Simulation summary

transition-state theory on HSE06-D3(BJ)//r²SCAN+rVV10 gives the reaction N-H* + Hf(NO3)4 → N-Hf(NO3)3* + HNO3 on β-Si3N4(0001) with 6.0 OH/nm² and 6.0 NH/nm² (cell footprint 1.50 nm², gas pressure set to 10 Pa) (remark: r2SCAN+rVV10 missed its lab check on sticking probabilities; includes a surface proton's move; other bonds change too; the slab has a lower form; with estimated vibrations) a base-10 logarithm of the per-site net rate in s⁻¹ at 150 °C, assuming no competing reactions of -15.8, a base-10 logarithm of the per-site net rate in s⁻¹ at 250 °C, assuming no competing reactions of -10.8, a base-10 logarithm of the per-site net rate in s⁻¹ at 350 °C, assuming no competing reactions of -9.3 and a base-10 logarithm of the per-site net rate in s⁻¹ at 450 °C, assuming no competing reactions of -8.5. transition-state theory on rev-vdW-DF2//r²SCAN+rVV10 gives the reaction HfCp(NMe2)3 → C11H22HfN3* + H* (by C-H scission; HfCp(NMe2)3 = (cyclopentadienyl)tris(dimethylamido)hafnium) at a full inhibitor layer of butylphosphonic acid (bound by BuPO3H2 → PC4H10O3* + ½ H2; 5.4 per nm²) on clean copper (111) surface (cell footprint 1.48 nm², gas pressure set to 10 Pa) (remark: not checked against measurements; a surface atom is drawn up, over an unknown barrier; from a constrained structure, not a true saddle; the final products' energy is unknown; the inhibitors move aside, over an unknown barrier; with estimated vibrations) a base-10 logarithm of the per-site net rate in s⁻¹ at 150 °C, assuming no competing reactions of -42.1, a base-10 logarithm of the per-site net rate in s⁻¹ at 250 °C, assuming no competing reactions of -34.6 and a base-10 logarithm of the per-site net rate in s⁻¹ at 350 °C, assuming no competing reactions of -29.4. transition-state theory on HSE06-D3(BJ)//r²SCAN+rVV10 gives the reaction [C4H7O2]* + MoCl5 → Cl* + [C4H7O2]MoCl4* at a full inhibitor layer of butanoic acid (bound by nPrCOOH + OH* → C4H7O2* + H2O; 4.5 per nm²) on OH-terminated amorphous Al2O3 (7.2 OH nm⁻²) (cell footprint 1.11 nm², gas pressure set to 10 Pa) (remark: not checked against measurements; from a constrained structure, not a true saddle; in the adsorbed product the ligand only bridges to the surface; one patch of a glass that a learned potential made; the constraint may raise the top; the product can fall back, so it assumes a further step that takes 1 s; the slab has a lower form; with estimated vibrations) a base-10 logarithm of the per-site net rate in s⁻¹ at 250 °C, assuming no competing reactions of -8.8, a base-10 logarithm of the per-site net rate in s⁻¹ at 400 °C, assuming no competing reactions of -10.3 and a base-10 logarithm of the per-site net rate in s⁻¹ at 550 °C, assuming no competing reactions of -11.2. transition-state theory on ωB97M-V//r²SCAN+rVV10 gives the reaction Ru(tmm)(CO)3 → Ru(tmm)(CO)2* + CO (Ru(tmm)(CO)3 = tricarbonyl(trimethylenemethane)ruthenium) at a full inhibitor layer of ethanol (bound by EtOH + OH* → C2H5O* + H2O; 4.1 per nm²) on OH-terminated amorphous TiO2 (4.1 OH nm⁻²) (cell footprint 1.46 nm², gas pressure set to 10 Pa) (remark: not checked against measurements; one patch of a glass that a learned potential made; with estimated vibrations) a base-10 logarithm of the per-site net rate in s⁻¹ at 150 °C, assuming no competing reactions of -14.8, a base-10 logarithm of the per-site net rate in s⁻¹ at 250 °C, assuming no competing reactions of -12.2 and a base-10 logarithm of the per-site net rate in s⁻¹ at 350 °C, assuming no competing reactions of -10.3. transition-state theory on r²SCAN+rVV10 predicts that the reaction nPrCOOH → C4H7O2* + H* (by O-H scission, opening one of the surface's Si-O bonds; nPrCOOH = butanoic acid) on amorphous SiO2 with 4.1 OH per nm² (1.45 nm² cell, gas at 10 Pa) (remark: this method missed its lab check on sticking probabilities; one patch of a glass that a learned potential made; the product can fall back, so it assumes a further step that takes 1 s; the slab has a lower form; with estimated vibrations) has a base-10 logarithm of the per-site net rate in s⁻¹ at 150 °C, assuming no competing reactions of -5.3, a base-10 logarithm of the per-site net rate in s⁻¹ at 250 °C, assuming no competing reactions of -6.6, a base-10 logarithm of the per-site net rate in s⁻¹ at 350 °C, assuming no competing reactions of -7.9 and a base-10 logarithm of the per-site net rate in s⁻¹ at 450 °C, assuming no competing reactions of -8.9. transition-state theory on r²SCAN+rVV10 gives the reaction Hf(NMe2)4 → C8H23HfN4* + H* (by C-H scission; Hf(NMe2)4 = tetrakis(dimethylamido)hafnium) at a full inhibitor layer of pyrrole (bound by pyrrole → C4H4N* + ½ H2; 4.7 per nm²) on clean tungsten (110) surface (cell footprint 1.48 nm², gas pressure set to 10 Pa) (remark: not checked against measurements; a product has no bond to the surface, and might desorb; an unconfirmed saddle; assumes that the H is carried off; with estimated vibrations) a base-10 logarithm of the per-site net rate in s⁻¹ at 150 °C, assuming no competing reactions of -17.8, a base-10 logarithm of the per-site net rate in s⁻¹ at 250 °C, assuming no competing reactions of -15.7 and a base-10 logarithm of the per-site net rate in s⁻¹ at 350 °C, assuming no competing reactions of -14.2. transition-state theory on rev-vdW-DF2//r²SCAN+rVV10 gives the reaction [C2H3O2]H* + HfCl4 → [C2H3O2]HfCl3* + HCl at a full inhibitor layer of acetic acid (bound by AcOH + OH* → C2H3O2* + H2O; 3.9 per nm²) on OH-terminated amorphous Ta2O5 (4.7 OH nm⁻²) (cell footprint 1.27 nm², gas pressure set to 10 Pa) (remark: not checked against measurements; an unconfirmed saddle; one patch of a glass that a learned potential made; the slab has a lower form; with estimated vibrations) a base-10 logarithm of the per-site net rate in s⁻¹ at 150 °C, assuming no competing reactions of -1.9, a base-10 logarithm of the per-site net rate in s⁻¹ at 250 °C, assuming no competing reactions of 0.9 and a base-10 logarithm of the per-site net rate in s⁻¹ at 350 °C, assuming no competing reactions of 2.3. transition-state theory on optB88-vdW//r²SCAN+rVV10 gives the reaction Ru(chd)(CO)3 → Ru(chd)(CO)2* + CO* (Ru(chd)(CO)3 = tricarbonyl(1,3-cyclohexadiene)ruthenium) at a full inhibitor layer of butanal (bound by butanal → C4H7O* + ½ H2; 3.8 per nm²), less one molecule per cell, on bare Ru(0001) (1.57 nm² cell, gas at 10 Pa) (remark: not checked against measurements; from a constrained structure, not a true saddle; the inhibitors move aside, over an unknown barrier; the rate leaves out the wait in a deeper state, so may be far too fast; the top may be a constrained point on the way into the layer; with estimated vibrations) a base-10 logarithm of the per-site net rate in s⁻¹ at 150 °C, assuming no competing reactions of -2.7, a base-10 logarithm of the per-site net rate in s⁻¹ at 250 °C, assuming no competing reactions of -2.9 and a base-10 logarithm of the per-site net rate in s⁻¹ at 350 °C, assuming no competing reactions of -3.0. transition-state theory on rev-vdW-DF2//r²SCAN+rVV10 predicts that the reaction [C5H4N]* + Mo(NtBu)2(NMe2)2 → NMe2* + [C5H4N]Mo(NtBu)2(NMe2)* (Mo(NtBu)2(NMe2)2 = bis(tert-butylimido)bis(dimethylamido)molybdenum) at a full inhibitor layer of pyridine (bound by pyridine → C5H4N* + ½ H2; 4.5 per nm²), less one molecule per cell, on bare TiN(100) (1.78 nm² cell, gas at 10 Pa) (remark: not checked against measurements; from a constrained structure, not a true saddle; the final products' energy is unknown; with estimated vibrations) has a base-10 logarithm of the per-site net rate in s⁻¹ at 150 °C, assuming no competing reactions of -51.4, a base-10 logarithm of the per-site net rate in s⁻¹ at 250 °C, assuming no competing reactions of -43.0 and a base-10 logarithm of the per-site net rate in s⁻¹ at 350 °C, assuming no competing reactions of -37.2. transition-state theory on rev-vdW-DF2//r²SCAN+rVV10 gives the reaction [C4H9S]* + MoCl5 → Cl* + [C4H9S]MoCl4* at a full inhibitor layer of butanethiol (bound by BuSH → C4H9S* + ½ H2; 5.9 per nm²) on clean molybdenum (110) surface (cell footprint 1.54 nm², gas pressure set to 10 Pa) (remark: not checked against measurements; each molecule is taken to wait as the bound ion; from a constrained structure, not a true saddle; the adsorbed precursor is ionized, so this holds only at about one per cell; the product can fall back, so it assumes a further step that takes 1 s; the rate leaves out the wait in a deeper state, so may be far too fast; the top may be a constrained point on the way into the layer; with estimated vibrations) a base-10 logarithm of the per-site net rate in s⁻¹ at 250 °C, assuming no competing reactions of -18.3, a base-10 logarithm of the per-site net rate in s⁻¹ at 400 °C, assuming no competing reactions of -14.4 and a base-10 logarithm of the per-site net rate in s⁻¹ at 550 °C, assuming no competing reactions of -11.9. transition-state theory on optB88-vdW//r²SCAN+rVV10 predicts that the reaction O-H* + EtI → O-C2H5* + HI (EtI = iodoethane) on OH-terminated amorphous HfO2 (6.7 OH nm⁻²) (cell footprint 1.19 nm², gas pressure set to 10 Pa) (remark: r2SCAN+rVV10 missed its lab check on sticking probabilities; one patch of a glass that a learned potential made; the saddle may be that of another motion) has a base-10 logarithm of the per-site net rate in s⁻¹ at 150 °C, assuming no competing reactions of -3.5, a base-10 logarithm of the per-site net rate in s⁻¹ at 250 °C, assuming no competing reactions of -2.9, a base-10 logarithm of the per-site net rate in s⁻¹ at 350 °C, assuming no competing reactions of -2.4 and a base-10 logarithm of the per-site net rate in s⁻¹ at 450 °C, assuming no competing reactions of -2.1. transition-state theory on ωB97M-V//r²SCAN+rVV10 predicts that the reaction C6H11O* + H2 → C6H12O + H* at a full inhibitor layer of 3-hexyne (bound by hexyne + H* → C6H11*; 3.0 per nm²) on m-ZrO2(-111) hydroxylated with 4.5 bridging OH nm⁻² (cell footprint 1.33 nm², gas pressure set to 10 Pa) (remark: r2SCAN+rVV10 missed its lab check on layers' densities and losses; a higher saddle may lie on the way) has a base-10 logarithm of the per-site net rate in s⁻¹ at 150 °C, assuming no competing reactions of -18.7, a base-10 logarithm of the per-site net rate in s⁻¹ at 250 °C, assuming no competing reactions of -13.5, a base-10 logarithm of the per-site net rate in s⁻¹ at 350 °C, assuming no competing reactions of -10.1 and a base-10 logarithm of the per-site net rate in s⁻¹ at 450 °C, assuming no competing reactions of -8.1. transition-state theory on HSE06-D3(BJ)//r²SCAN+rVV10 predicts that the reaction N-H* + HfCp(NMe2)3 → N-Hf(NMe2)3* + CpH (HfCp(NMe2)3 = (cyclopentadienyl)tris(dimethylamido)hafnium) on AlN(0001) with 0.75 ML NH2 + 0.25 ML NH3 on the surface Al atoms (cell footprint 1.00 nm², gas pressure set to 10 Pa) (remark: r2SCAN+rVV10 missed its lab check on sticking probabilities; a lower path may exist; other bonds change too; the polar slab has an unscreened field; with estimated vibrations) has a base-10 logarithm of the per-site net rate in s⁻¹ at 150 °C, assuming no competing reactions of -34.4, a base-10 logarithm of the per-site net rate in s⁻¹ at 250 °C, assuming no competing reactions of -28.7, a base-10 logarithm of the per-site net rate in s⁻¹ at 350 °C, assuming no competing reactions of -24.8 and a base-10 logarithm of the per-site net rate in s⁻¹ at 450 °C, assuming no competing reactions of -21.9.